{"compound": "NiAl", "space_group": "Pm-3m", "system": "randomly placed Cu atoms on Ni sites, 6.1 per 100 lattice sites, or 12% of the Ni sites", "method": "PBEsol", "RMS atomic displacement from lattice sites [Å]": 0.03, "max. principal strain vs. ideal crystal of equal volume, any cell, ±2 % points [%]": 0.4}
{"compound": "TiN", "space_group": "Fm-3m", "system": "randomly placed S atoms on N sites, 2.9 per 100 lattice sites, or 6% of the N sites", "method": "PBEsol", "RMS atomic displacement from lattice sites [Å]": 0.09, "max. principal strain vs. ideal crystal of equal volume, any cell, ±2 % points [%]": 0.2}
{"compound": "cubic Ir", "space_group": "No. 225", "system": "Mg randomly substituted for Ir, defect-to-lattice-site ratio 2.9:100", "method": "PBEsol", "RMS atomic displacement from lattice sites [Å]": 0.02, "max. principal strain vs. ideal crystal of equal volume, any cell, ±2 % points [%]": 0.1}